Q: What does r2SCAN give for tungsten on the gallium site near the interface of a-HfO₂ on a-InGa₃Zn₂O₈ (1.5 Å from interface 1 on the amorphous InGa₃Zn₂O₈ side) (remark: one site in one model; one charge is only metastable; the glass itself may hold the carrier; includes a wider rearrangement of the stack; the same calculation in HSE06 missed its lab check)?
A: The +3/+2 CTL referenced to the VBM of amorphous InGa₃Zn₂O₈ is 2.41 eV.

Task: estimate the r2SCAN result for O-deficient site (V_O) with added H close to the a-Al₂O₃/a-InGa₃Zn₂O₈ interface (0.3 Å from interface 1 on the amorphous InGa₃Zn₂O₈ side) (remark: one site in one model; one charge is only metastable; the glass itself may hold the carrier; the passivant doesn't stay bonded at the defect; includes a wider rearrangement of the stack; its depth differs with its charge; the same calculation in HSE06 missed its lab check).
Answer: +3/+1 CTL referenced to the VBM of amorphous InGa₃Zn₂O₈ 1.96 eV